First-principles data

Compound, System, Method, Remark, Fraction of reflected electrons that keep their in-plane wavevector, Fraction of electrons reflected into another band
"CsCl-type IrAl(110) exposed to 4.0 chlorine atoms per nm², deposited randomly, post-deposition annealed", "mean of 2 samples, 101 Å² surface cell", r2SCAN, not checked against measurements; a wider cell would probably scatter more, 0.82, 0.11
C11b MoSi2(110) roughened by a half-monolayer strip of its own atoms between two straight steps, "steps about 11.8 Å apart, 106 Å² surface cell", r2SCAN, not checked against measurements, 0.89, 0.05